Computed values

Q: What does DFT (PBEsol) give for the (11-20) surface of HfTaCN in P3m1 (thickness t = 6.2 Å)?
A: The vacuum work function is 3.93 eV.

Task: estimate the optB88-vdW result for Zr4PdPt3Ge4 in Pm.
Answer: density of states N(E) averaged over approximately EF ± 0.4 eV 0.307 states/eV per atom

Task: estimate the HSE12s+SOC result for the (110) surface of Ga2AsBi in I-42d (thickness t = 10.6 Å).
Answer: calculated bandgap energy 0.75 eV

Task: estimate the DFT (r2SCAN) result for Au substituting for Ag in SrAg3Se3 in R-3 (1 in 12).
Answer: energy of substitution 0.42 eV

Task: estimate the DFT (r2SCAN) result for an oxygen-for-nitrogen substitution (O_N) (site 1 of 2) in Hf4SiN3 in P63/mmc (substitution level 1/18) (remark: doubtful: the k-mesh, or the interpolation on it, may be too coarse).
Answer: density of states N(E) averaged over approximately EF ± 0.4 eV 0.359 states/eV per atom

Task: estimate the PET-OMat-S (machine-learned potential) result for the (11-20) surface of IrAg2CuAl4 in P3m1 (thickness t = 6.3 Å) (remark: doubtful: the cells may differ in a second way, such as a distortion that only some of them made, so their differences needn't come from the stated change).
Answer: surface energy σ 1.13 J/m²

Task: estimate the EAM (force field) result for the (010) surface of Ta3Mo in P21/m (thickness t = 6.9 Å).
Answer: surface energy σ 2.07 J/m²

Task: estimate the HSE12s result for the (001) surface of ordered Sn0.5Ge0.25Si0.25 in P21/m (20.9 Å thick hydrogen-passivated film).
Answer: calculated bandgap energy 0.84 eV

Q: What does hybrid DFT (HSE06) give for the (100) surface of MnAu3 in I4/mmm (thickness t = 4.0 Å)?
A: The density of states N(E) averaged over approximately EF ± 0.2 eV is 0.307 states/eV per atom, the spin polarization P close to the Fermi level is -2.33 % and the maximum spin magnetic moment on a single atom is 4.591 Bohr magnetons.

Task: estimate the DFT-LDA result for a neutral chlorine vacancy (V_Cl) (site 1 of 2) in Ag2PbSnCl6 in R3 (relative to the pure elements, supercell of 30 atoms) (remark: doubtful: it includes the strain energy of another functional's geometry).
Answer: E_form 3.35 eV

Q: What does r2SCAN+D3(BJ) give for a sheet of InSbSSe2 in P3m1 (1-layer)?
A: The formation energy per atom is -0.46 eV/atom.

Q: What does BEEF-vdW give for the (001) surface of Pd4Au3 in Immm (thickness t = 9.9 Å)?
A: The density of states N(E) averaged over approximately EF ± 0.2 eV is 1.118 states/eV per atom.

Q: What does DFT-LDA give for a (110) film of Cs2TlMnCl6 (about 8 Å thick (on the ordered crystal's own axes), with F for the outermost Cl)?
A: The maximum spin magnetic moment on a single atom is 3.616 Bohr magnetons.

Q: What does DFT-LDA give for a sheet of ordered ScSbSe1.5Te1.5 in Cm (number of layers: 2) (remark: doubtful)?
A: The ionization energy is 4.38 eV.

Task: estimate the HISS+SOC result for the (101) surface of Nb2Co in I4/mcm (thickness t = 3.8 Å).
Answer: calculated bandgap energy 0.00 eV

Q: What does DFT (PBEsol) give for a manganese-for-molybdenum substitution (Mn_Mo) in ZrMoZn4 in F-43m (substitution level 1/4)?
A: The energy of substitution is 0.29 eV.

Q: What does hybrid DFT (HSE06) give for a neutral Ta-on-Co antisite (next to 8 Co, 2 Nb, 1 Ta and 1 W) in TaNbWCo9 in Amm2 (24-atom cell, from the pure elements) (remark: doubtful: it includes the strain energy of another functional's geometry)?
A: The E_form is 0.89 eV.

Task: estimate the PET-OMat-S (machine-learned potential) result for WPtCu in P4/nmm (remark: without LO-TO splitting).
Answer: highest optical phonon frequency at Γ 221 1/cm

Q: What does PBEsol+DMFT give for the (100) surface of FeCoPt in I4mm (thickness t = 4.0 Å)?
A: The largest local d moment surviving at long times in the paramagnet is 2.795 Bohr magnetons and the largest instantaneous d-shell moment m_inst is 2.935 Bohr magnetons.

Q: What does WC give for the (11-20) surface of NaAg2TlSe2 in P-3m1 (thickness t = 11.1 Å)?
A: The calculated minimum direct energy gap is 0.463 eV.

Q: What does DFT (PBEsol) give for Fr2HCl in R-3m?
A: The average electron effective mass is 0.43 m_0.

Task: estimate the MACE-MPA-0 (machine-learned potential) result for the (10-11) surface of Sc4HfN4 in R-3m (8.2 Å film).
Answer: surface energy σ 2.05 J/m²

Task: estimate the DFT (r2SCAN) result for the (110) surface of MgY2Au in P4/mmm (thickness t = 5.2 Å).
Answer: surface energy σ 1.07 J/m²

Q: What does DFT (PBEsol) give for the (110) surface of K2PuCl6 in C2/m (11.7 Å film)?
A: The CBM depth below vacuum is 5.54 eV.

Task: estimate the DFT (PBEsol) result for a neutral niobium interstitial (Nb_i) in Nb6Mn3O11 in P-3m1 (supercell size: 40 atoms) (remark: not the ground state; doubtful: the moment doesn't fit the electron count, so bands are partly filled on this k-mesh).
Answer: calculated E_LUMO − E_HOMO 0.000 eV

Task: estimate the rev-vdW-DF2 result for the (11-20) surface of PbSn2Se2Te in P3m1 (thickness t = 6.5 Å).
Answer: CBM depth below vacuum 4.19 eV

Task: estimate the DFT (r2SCAN) result for the (010) surface of Ca2LaTaO6 in C2/m (thickness t = 8.8 Å) (remark: doubtful: the cells may differ in a second way, such as a distortion that only some of them made, so their differences needn't come from the stated change).
Answer: surface energy σ 1.40 J/m²

Q: What does DFT (PBEsol) give for the (110) surface of magnesium dicarbide (MgC2) in P42/mnm (thickness t = 8.3 Å)?
A: The CBM depth below vacuum is 3.83 eV.

Task: estimate the r2SCAN0 result for an arsenic-for-bismuth substitution (As_Bi) (site 3 of 4) in MgBi4O8 in P1 (substitution level 1/8).
Answer: calculated E_LUMO − E_HOMO 3.233 eV

Task: estimate the DFT (PBEsol) result for Y2PtAg in P4/mmm.
Answer: density of states N(E) averaged over approximately EF ± 0.4 eV 0.695 states/eV per atom

Task: estimate the MGGAC result for CaPd3Au2 in P6/mmm.
Answer: density of states N(E) averaged over approximately EF ± 0.4 eV 0.478 states/eV per atom

Task: estimate the DFT (PBEsol) result for bismuth oxysulphide (Bi2O2S) in Pnnm.
Answer: atomic volume 17.4 Å3/atom